Simulation summary

Calculations on an O atom (bonded to 4 In; 3.61 Å from the defect) at interstitial H (charge -1; as H on metal; nearest metals In at 1.9 Å, In at 1.9 Å, Zn at 2.3 Å, In at 2.7 Å and Ga at 3.3 Å) in amorphous In-Ga-Zn oxide (In:Ga:Zn = 3:2:1) with LAK on r²SCAN geometries (remark: such values missed their lab check; a learned potential made the glass; usually not the lowest form at this charge) yield a quadrupole coupling C_Q of ¹⁷O of 0.81 MHz.

Calculations on an O atom (bonded to 2 In and 1 Ga; 3.56 Å from the defect) at interstitial H (charge -1; as H on metal; nearest metals In at 1.8 Å, In at 2.0 Å, In at 3.0 Å, In at 3.4 Å and Ga at 3.5 Å) in non-crystalline In-Ga oxide of metal composition In:Ga = 2:1 with HSE06 on r²SCAN geometries (remark: such values missed their lab check; a learned potential made the glass; usually not the lowest form at this charge; includes a lasting rearrangement of the glass) yield a quadrupole coupling C_Q of ¹⁷O of 5.29 MHz.

Calculations on the oxidation of the Si–Ge bond in Si(GeH₃)₂(OH)-GeH₃ (a cluster model of SiGe) by aqueous H₂O₂ in the presence of HF (microsolvated by 3 additional waters, 1 M etchant with its components preassociated, oxidation via a stepwise route) with B3LYP-D4/C-PCM (remark: this method missed its lab check; a structure keeps a stray imaginary mode; ωB97M-V's barriers for Ge and SiGe are far above those from measured etch rates) yield a Gibbs energy rise at 25 °C (between the two points that set ωB97M-V's barrier) of 79.6 kJ/mol.

With hybrid DFT (HSE06), we obtain for a Si dangling bond (backed by three O) with added H near the interface of SiO2 on Si(001) under 1.5% biaxial tension (d_int = 3.6 Å (in a-SiO₂, from interface #2)) (remark: one site in one model; a lower structure may be missing; this method missed its lab check) a binding energy (positive if bound) relative to interstitial H 5.2 Å into the amorphous SiO2 (Fermi level at the VBM of Si) of 2.49 eV, a binding energy (positive if bound) relative to interstitial H 5.2 Å into the amorphous SiO2 (Fermi level at mid-gap of Si) of 2.93 eV and a binding energy (positive if bound) relative to interstitial H 5.2 Å into the amorphous SiO2 (Fermi level at the CBM of Si) of 3.36 eV.

Calculations on In at the Σ13 (431)[-111] symmetric tilt grain boundary in fcc Cu (areal solute density 1/0.98 nm⁻²) with DFT (r2SCAN) (remark: only its sign was checked against measurements) yield a Rice-Wang change in the work of separation per solute atom (negative if embrittling) (solute left where the cleavage finds it) of -0.31 eV and a change in the work of separation per area (solute left where the cleavage finds it) of -0.05 J/m².

With r²SCAN-D4/SMD//B3LYP-D4, we obtain for the aqueous-phase F⁻ plus NH₄⁺ step cleaving the Ge-Ge bond of Ge(GeH₃)₂(OH)-GeH₃ (cluster representation of germanium) (3 additional explicit water molecules, 1 M preassociated etchant, direct pathway without adduct formation) (remark: this method missed its lab check; no saddle was found, so a constrained structure stands in for it) a Gibbs energy of the first transition state relative to the separated reactants (Ge-F forms and Ge-Ge breaks, 25 °C) of 119.4 kJ/mol.

Calculations on a C–La defect pair (C_O–La_Hf) in monoclinic hafnium oxide (3-fold Hf-coordinated O site, mean distance 2.08 Å, total magnetic moment 0 μB for q = +3 and 1 μB for q = +2) with HISS (remark: it has rearranged away from the named sites; from an extrapolated curve; such barriers missed their lab check, and real ones can be far lower) yield a classical capture barrier from the configuration-coordinate curves (electron capture at charge +3) of 0.75 eV.

Calculations on a Ga atom (with a share of the trapped electrons; neighbours O at 1.79, 1.99 and 2.15 Å; nearest metal In at 2.63 Å; 1.9 Å from the defect) at an O vacancy holding one H (charge -1; as H on metal; the missing O was bonded to 1 In and 2 Ga; nearest metals In at 1.7 Å, Ga at 1.9 Å, Ga at 1.9 Å, Ga at 3.2 Å and Ga at 3.6 Å) in In-Ga-Zn oxide (amorphous, 1:4:1 metal atomic ratio) with r²SCAN ΔSCF (remark: not checked against measurements; a learned potential made the glass; metals trap two of the electrons, and in HSE06 such forms are almost never as stable as charge +1; without the cell's charged background, about 0.2 eV higher per unit of positive charge) yield a core-level Ga 2p binding-energy shift (relative to its element's mean in the defect-free film) of -0.56 eV.

With DFT (r2SCAN), we obtain for Be on Ga's site at the threading edge (a-type) dislocation in gallium nitride in P6₃mc (Burgers vector 1/3⟨11-20⟩, line along [0001], glide plane (1-100), core structure: 5/7 ring, one defect per 10.4 Å of line) (remark: not checked against measurements) a transition level above the bulk valence band (+1/-1, at the core) of 1.52 eV.

Calculations on the reaction Al-O + HCl → Al-Cl + H-O of one molecule with one Al-O bond in amorphous-phase LaAlO₃ (lowest identified by screening such bonds) with r²SCAN+rVV10 (remark: this method missed its lab check on reaction energies; a learned potential made the glass; the search is unsure in glasses with a metal; the attacked bond doesn't fully break) yield a reaction energy (from the free gas and the empty glass, negative if favourable) of -1.54 eV.

Calculations on the reaction Ru(CH3)Cp(CO)2* → Ru(cyclo[CCHCHCHCH])(CH3)(CO)2* + H* on Ru(0001) precovered with 6.3 CH3 per nm² (1.59 nm² cell) with RPBE//rev-vdW-DF2 (remark: the layer rearranges into a higher form than its reference, and a lower one may exist; the search may have missed a lower arrangement of the layer; any barrier to entering the layer is left out) yield an energy of the transition state relative to the gas-phase reactant of 2.47 eV.

Calculations on an Al–Na defect pair (Al_Si–Naᵢ) in low quartz (silica) (charge +1, spin 1/2, about C1 symmetry, nucleus: O with 2 Si at 1.61 to 1.62 Å, 4.97 Å from the atom with the most spin) with hybrid DFT (HSE06) (remark: HSE06, which gave the structure, may spread the hole too far) yield a net p spin on the atom (in its PAW sphere) of 0.009 electrons.